Calculated properties

When an ordered monolayer of the carboxylic acid C13H23F3O2 (R-COOH → RCOO* + ½ H2, R = 12,12,12-trifluorododecyl) on bare Mo(110) (3.58 molecules per nm², 1 per cell) is calculated with rev-vdW-DF2 (remark: this kind of calculation missed its lab check; such changes were mostly too negative; a carboxylate has bent over, and binds through its carbon too), the work function change upon coating is 0.01 eV. We ran r2SCAN+rVV10 on Hf$_{0.5}$Zr$_{0.5}$O$_{2}$:Sn (18.8 cat%) in the monoclinic P21/c phase (zero stress, one Hf$_{13}$Zr$_{13}$Sn$_{6}$O$_{64}$ special quasirandom structure (SQS)) and found that its one third of the trace of the static dielectric tensor at fixed strain is 18.8, its lowest eigenvalue of the clamped static dielectric tensor is 15.0, its ε$_{2}$^S (static, ε$_{1}$^S ≤ ε$_{2}$^S ≤ ε$_{3}$^S, principal values) is 19.1 and its maximum principal value of the clamped static dielectric tensor (constant strain) is 22.4. We ran PBEsol + a Boltzmann size-effect model on B19 MoRh (Pmma, #51) ((110) single crystal, transport along [001], fully diffuse surface scattering (p = 0)) (remark: not checked against measurements; its bulk resistivity comes from a calculation that missed its lab check; the lattice has imaginary phonons at 295 K in one or more functionals) and found that its electrical resistivity at T = 295 K for a square cross-section interconnect line with 5 nm width is 25.5 μΩ·cm, its electrical resistivity at T = 295 K for a square cross-section interconnect line with 10 nm width is 18.0 μΩ·cm and its electrical resistivity at T = 295 K for a square cross-section interconnect line with 20 nm width is 14.4 μΩ·cm. We ran LAK on r2SCAN geometries on an O atom (neighbours Ga at 1.86 Å (which has 4 O), Zn at 1.97 Å (4 O), In at 2.19 Å (5 O), In at 2.35 Å (6 O); 3.06 Å from the defect) at an O vacancy holding one H (charge 0; as H on metal; the missing O was bonded to 2 In, 1 Ga and 1 Zn; nearest metals In at 2.0 Å, In at 2.0 Å, In at 2.6 Å, In at 3.3 Å and Ga at 3.5 Å) in amorphous In-Ga-Zn oxide (In:Ga:Zn = 5:1:3) (remark: a learned potential made the glass; the structure isn't a minimum in HSE06; it may ionize in a larger cell; this form is never the stable one in HSE06) and found that its spin-up minus spin-down s-electron count in the atomic PAW sphere is 0.005 electrons and its l = 1 projected spin population in the atom's PAW augmentation sphere is 0.041 electrons. When cobalt replacing zirconium ($\mathrm{Co_{Zr}}$) in hafnium zirconate (Cmmm, #65) is calculated with DFT-r2SCAN (remark: this charge state isn't settled), the nearest-neighbour Co–O distance, charge state +3 is 1.85 Å and the Co dopant offset from the lattice site at q = +3 is 0.00 Å. We ran PBEsol on rescaled r2SCAN geometries (VASP) on Si-site Ti at the (111) ISF in elemental silicon (Fd-3m, #227) (q = 0) (remark: not checked against measurements) and found that its E$_{seg}$ at the site nearest the fault plane, negative for binding is -0.088 eV. We ran RPBE-D3//r2SCAN+rVV10 on benzene adsorbed on fluorinated monoclinic HfO2(-111), with 18.3 F per nm² (adsorbed as the whole molecule, 0.76 per square nanometre) (remark: not checked against measurements; the surface is metastable, as it has a lower form) and found that its adsorption energy (negative if bound) is -0.47 eV. We ran ωB97M-V//ωB97X-D3(BJ) on the gas-phase dissociation SbPhCl2⁺ → SbCl2 + Ph⁺ (remark: not checked against measurements) and found that its ΔE$_{diss}$(0 K) is 1.99 eV.